Computed values

| Compound | Symmetry | System | Method | tin isomer shift referenced to SnO2 or CaSnO3 [mm/s] | Sn Mössbauer ΔE_Q [mm/s] | Principal EFG component V_zz at the Sn site [×10²¹ V/m²] | Electric field gradient asymmetry η at the tin nucleus |
|---|---|---|---|---|---|---|---|
| SnGa4In | P6/mmm, no. 191 | 119Sn Mössbauer parameters | r2SCAN meta-GGA | 3.06 | -0.19 | 2.27 | 0.00 |